DFT results

At the r2SCAN + T-matrix and Boltzmann transport level, Co on C's site in 3C-SiC (F-43m) (charge +1, Co relaxed off the site, like an interstitial beside a vacancy, no free-carrier scattering, 1e20 defects/cm³) (remark: this method missed its lab check on dopants that give free carriers) shows a mode-averaged phonon scattering rate at 2 THz due solely to defect-induced mass disorder of 0.20 ns⁻¹, a mode-averaged phonon scattering rate at 3 THz due solely to defect-induced mass disorder of 1.3 ns⁻¹, a mode-averaged phonon scattering rate at 4 THz due solely to defect-induced mass disorder of 5.5 ns⁻¹, a mode-averaged phonon scattering rate at 6 THz due solely to defect-induced mass disorder of 77 ns⁻¹, a mode-averaged phonon scattering rate at 8 THz due solely to defect-induced mass disorder of 130 ns⁻¹ and a mode-averaged phonon scattering rate at 12 THz due solely to defect-induced mass disorder of 49 ns⁻¹.

At the HSE06 (partly with r2SCAN force constants) + T-matrix and Boltzmann transport level, a Pb atom occupying a Ga lattice site (Pb_Ga) in zinc blende gallium monoarsenide (defects of charge +1 at 1 × 10²⁰ cm⁻³, no scattering by free electrons or holes) (remark: the same calculation in r2SCAN missed its lab check on dopants that give free carriers; from a small supercell, whose images affect the defect strongly) shows a mode-averaged phonon scattering rate at 0.5 THz due solely to defect-induced mass disorder of 0.045 ns⁻¹, a mode-averaged phonon scattering rate at 1 THz due solely to defect-induced mass disorder of 1.2 ns⁻¹, a mode-averaged phonon scattering rate at 1.5 THz due solely to defect-induced mass disorder of 27 ns⁻¹, a mode-averaged phonon scattering rate at 2 THz due solely to defect-induced mass disorder of 69 ns⁻¹, a mode-averaged phonon scattering rate at 3 THz due solely to defect-induced mass disorder of 26 ns⁻¹ and a mode-averaged phonon scattering rate at 4 THz due solely to defect-induced mass disorder of 8.7 ns⁻¹.

According to PBEsol (partly with r2SCAN force constants) + T-matrix and Boltzmann transport, a Na atom occupying a Mg lattice site (Na_Mg) in periclase (magnesium monoxide) (defects of charge -1 at 1 × 10²⁰ cm⁻³, no scattering by free electrons or holes) (remark: the same calculation in r2SCAN missed its lab check on dopants that give free carriers) has a mode-averaged phonon scattering rate at 2 THz due solely to defect-induced mass disorder of 0.00029 ns⁻¹, a mode-averaged phonon scattering rate at 3 THz due solely to defect-induced mass disorder of 0.0016 ns⁻¹, a mode-averaged phonon scattering rate at 4 THz due solely to defect-induced mass disorder of 0.0056 ns⁻¹, a mode-averaged phonon scattering rate at 6 THz due solely to defect-induced mass disorder of 0.040 ns⁻¹, a mode-averaged phonon scattering rate at 8 THz due solely to defect-induced mass disorder of 0.44 ns⁻¹ and a mode-averaged phonon scattering rate at 12 THz due solely to defect-induced mass disorder of 0.44 ns⁻¹.

According to PBEsol (partly with r2SCAN force constants) + T-matrix and Boltzmann transport, a Be atom occupying a Zn lattice site (Be_Zn) in IGZO (R3m) (ordered structure, neutral charge state, defect concentration 1×10²⁰ cm⁻³) (remark: the same calculation in r2SCAN missed its lab check; the real, disordered material conducts heat much less well) has a mode-averaged phonon scattering rate at 0.5 THz due solely to defect-induced mass disorder of 0.0041 ns⁻¹, a mode-averaged phonon scattering rate at 1 THz due solely to defect-induced mass disorder of 0.064 ns⁻¹, a mode-averaged phonon scattering rate at 1.5 THz due solely to defect-induced mass disorder of 0.31 ns⁻¹, a mode-averaged phonon scattering rate at 2 THz due solely to defect-induced mass disorder of 1.1 ns⁻¹, a mode-averaged phonon scattering rate at 3 THz due solely to defect-induced mass disorder of 13 ns⁻¹ and a mode-averaged phonon scattering rate at 4 THz due solely to defect-induced mass disorder of 25 ns⁻¹.

According to r2SCAN + T-matrix and Boltzmann transport, a P atom occupying a Hf lattice site (P_Hf) in monoclinic hafnium(IV) oxide (charge state +1, off-center P, free-carrier scattering neglected, defect concentration 1×10²⁰ cm⁻³) (remark: this method missed its lab check on dopants that give free carriers; the host's anharmonic force constants fit less well than usual) has a mode-averaged phonon scattering rate at 1.5 THz due solely to defect-induced mass disorder of 0.70 ns⁻¹, a mode-averaged phonon scattering rate at 2 THz due solely to defect-induced mass disorder of 2.1 ns⁻¹, a mode-averaged phonon scattering rate at 3 THz due solely to defect-induced mass disorder of 12 ns⁻¹, a mode-averaged phonon scattering rate at 4 THz due solely to defect-induced mass disorder of 37 ns⁻¹, a mode-averaged phonon scattering rate at 6 THz due solely to defect-induced mass disorder of 51 ns⁻¹ and a mode-averaged phonon scattering rate at 8 THz due solely to defect-induced mass disorder of 20 ns⁻¹.

At the r2SCAN + T-matrix and Boltzmann transport level, an In atom occupying an Al lattice site (In_Al) in wurtzite aluminium nitride (P63mc) (neutral charge state, defect density 1×10²⁰ cm⁻³) (remark: this method missed its lab check) shows a mode-averaged phonon scattering rate at 2 THz due solely to defect-induced mass disorder of 1.7 ns⁻¹, a mode-averaged phonon scattering rate at 3 THz due solely to defect-induced mass disorder of 15 ns⁻¹, a mode-averaged phonon scattering rate at 4 THz due solely to defect-induced mass disorder of 130 ns⁻¹, a mode-averaged phonon scattering rate at 6 THz due solely to defect-induced mass disorder of 150 ns⁻¹, a mode-averaged phonon scattering rate at 8 THz due solely to defect-induced mass disorder of 59 ns⁻¹ and a mode-averaged phonon scattering rate at 12 THz due solely to defect-induced mass disorder of 68 ns⁻¹.

At the r2SCAN + T-matrix and Boltzmann transport level, a C atom occupying an In lattice site (C_In) in bixbyite diindium trioxide (Ia-3) (carbon shifted to an interstitial-like position next to the vacated C2 indium site, +1 charged defects at 1×10²⁰ per cm³, scattering by free carriers omitted) (remark: this method missed its lab check on dopants that give free carriers; rough, as an atom is too loosely held to be harmonic) shows a mode-averaged phonon scattering rate at 0.5 THz due solely to defect-induced mass disorder of 0.012 ns⁻¹, a mode-averaged phonon scattering rate at 1 THz due solely to defect-induced mass disorder of 0.18 ns⁻¹, a mode-averaged phonon scattering rate at 1.5 THz due solely to defect-induced mass disorder of 0.83 ns⁻¹, a mode-averaged phonon scattering rate at 2 THz due solely to defect-induced mass disorder of 2.4 ns⁻¹, a mode-averaged phonon scattering rate at 3 THz due solely to defect-induced mass disorder of 11 ns⁻¹ and a mode-averaged phonon scattering rate at 4 THz due solely to defect-induced mass disorder of 35 ns⁻¹.

At the PBEsol (partly with r2SCAN force constants) + T-matrix and Boltzmann transport level, a Hf atom occupying a B lattice site (Hf_B) in cubic boron nitride (defects of charge +1 at 1 × 10²⁰ cm⁻³, no scattering by free electrons or holes) (remark: the same calculation in r2SCAN missed its lab check on dopants that give free carriers; from a small supercell, whose images affect the defect strongly) shows a mode-averaged phonon scattering rate at 3 THz due solely to defect-induced mass disorder of 9.2 ns⁻¹, a mode-averaged phonon scattering rate at 4 THz due solely to defect-induced mass disorder of 79 ns⁻¹, a mode-averaged phonon scattering rate at 6 THz due solely to defect-induced mass disorder of 550 ns⁻¹, a mode-averaged phonon scattering rate at 8 THz due solely to defect-induced mass disorder of 110 ns⁻¹, a mode-averaged phonon scattering rate at 12 THz due solely to defect-induced mass disorder of 54 ns⁻¹ and a mode-averaged phonon scattering rate at 16 THz due solely to defect-induced mass disorder of 58 ns⁻¹.